crystal  symmetry  case  functional  computed band gap [eV]
GeO (germanium monoxide)  P4/nmm  -  DFT (LDA)  0.88
N2NbV  P-6m2  (11-20)-oriented surface, 5.7 Å film  DFT-PBEsol  0.00